DFT results

Formula  Space group  Case  Functional  Remark  Result
Mo1 Si2  I4/mmm, #139  (001) cleavage with Al replacing Mo atoms at the fracture plane, C11b structure with 2.44 Al atoms per nm² (equivalently 1 per 4 2D primitive cells), neutral cell, separation between planes 1.33 Å apart, both cleavage faces terminated by Si  r²SCAN+rVV10 on r²SCAN geometries  not checked against measurements  change in the relaxed work of separation per Al atom (its segregation energy from the crystal to the new surface, negative if it embrittles) -1.83 eV; relative change in the relaxed work of separation (from the pure crystal's) -13.1 %; relaxed work of separation (both faces together) 4.76 J/m²
Ru  P63/mmc  cleavage through a sheet of Al on Ru sites in the (0001) plane, 15.79 Al per nm² or 1 per primitive cell of the plane, neutral cell, cut between atomic planes 2.13 Å apart  r²SCAN+rVV10 on r²SCAN geometries  the same calculation in r2SCAN missed its lab check  change in the relaxed work of separation per Al atom (its segregation energy from the crystal to the new surface, negative if it embrittles) -0.29 eV; relative change in the relaxed work of separation (from the pure crystal's) -11.6 %